DFT results

Calculations on monoclinic SnHf<sub>2</sub>S<sub>6</sub> in C2/m, #12 with r²SCAN+rVV10 yield a calculated energy band gap of 1.0 eV.
With HSE, we obtain for SrCdCu4O6 in Pmm2 (+2.4% biaxial strain in the (001) plane) a calculated energy band gap of 0.0 eV.